Computed values

## bixbyite indium sesquioxide, O self-interstitial neighboring a Si dopant on an In site, charge +2, spin 1/2, on the In site with 6 O at a mean 2.19 Å, about C1 symmetry, nucleus: In with 6 O at 2.11 to 2.21 Å, 2.6 Å from the atom with the most spin
PBEsol on HSE06 geometries results
remark: the isotropic part lacks core polarization
isotropic hyperfine coupling constant a_iso for ¹¹⁵In: -21.9 MHz
¹¹⁵In dipolar hyperfine coupling T (A∥ = A_iso + 2T): -0.47 MHz

## InGaZnO4 (IGZO) (P2/m), O self-interstitial neighboring a Mg dopant on a Zn site, Ga and Zn ordered in rows, charge +1, spin 1/2, about Cs symmetry, nucleus: In with 6 O at 2.08 to 2.24 Å, 2.23 Å from the atom with the most spin, mean of 2 alike
r2SCAN on HSE06 geometries results
remark: the isotropic part lacks core polarization
isotropic hyperfine coupling constant a_iso for ¹¹⁵In: -34.4 MHz
¹¹⁵In dipolar hyperfine coupling T (A∥ = A_iso + 2T): -1.07 MHz